Simulation summary

We ran RPBE//rev-vdW-DF2 on BHCl* → BH* + Cl* on Ru(0001) and found that its activation barrier relative to the adsorbed reactant is 0.45 eV.

We ran r²SCAN+rVV10//rev-vdW-DF2 on the dissociation step SiF(a) → F(a) + Si(a) on a C54-type TiSi₂(111) slab terminated by Si (remark: the same calculation in rev-vdW-DF2 missed its lab check; the surface itself rearranges) and found that its activation barrier relative to the adsorbed reactant is 1.03 eV.

When CH₂CO(a) → CH₂(a) + CO(a) on the rhodium (211) surface is calculated with RPBE//rev-vdW-DF2 (remark: the top lies below the separated reactants or products), the activation barrier relative to the adsorbed reactant is -0.20 eV and the TS energy vs. gas-phase reactant is -1.12 eV.

We ran r²SCAN+rVV10//rev-vdW-DF2 on the reaction AlH3(N(CH3)3)* → AlH2(N(CH3)3)* + H* on Cu(111) (remark: the same calculation in rev-vdW-DF2 missed its lab check; it probably has a faster way to split) and found that its activation barrier relative to the adsorbed reactant is 0.06 eV and its TS energy vs. gas-phase reactant is -1.94 eV.

When the elementary step BHOC(CF₃)(CHC(CF₃)(O))* → BOC(CF₃)(CHC(CF₃)(O))* + H* over the Ir(211) slab is calculated with r²SCAN+rVV10//rev-vdW-DF2 (remark: the same calculation in rev-vdW-DF2 missed its lab check), the activation barrier relative to the adsorbed reactant is 0.59 eV.

We ran rev-vdW-DF2 on BH₂N(CH₃)₂(a) → N(CH₃)₂(a) + BH₂(a) on the molybdenum (111) surface (remark: this method missed its lab check) and found that its activation barrier relative to the adsorbed reactant is 0.55 eV and its TS energy vs. gas-phase reactant is -1.37 eV.

We ran optB88-vdW//rev-vdW-DF2 on the reaction MoOCl4* → MoOCl3* + Cl* on Si-terminated Mo3Si(110) (remark: the same calculation in rev-vdW-DF2 missed its lab check) and found that its activation barrier relative to the adsorbed reactant is 0.05 eV and its TS energy vs. gas-phase reactant is -3.44 eV.

We ran optB88-vdW//rev-vdW-DF2 on the surface reaction HCl_ads → Cl_ads + H_ads on the Si termination of PtSi(011) (cell parameters b < a < c) (remark: the same calculation in rev-vdW-DF2 missed its lab check) and found that its activation barrier relative to the adsorbed reactant is 0.18 eV and its TS energy vs. gas-phase reactant is -0.10 eV.